{"formula": "CuRuBr6", "sg": "C2/m, No. 12", "xc": "r²SCAN+rVV10", "cell length a [angstrom]": 6.556, "lattice parameter b [angstrom]": 10.75, "c lattice constant [angstrom]": 6.579, "mass density [g cm⁻³]": 5.040, "average nearest-neighbor distance ⟨dNN⟩ [angstrom]": 2.424, "angle between the a and c axes of the conventional cell [°]": 113.7}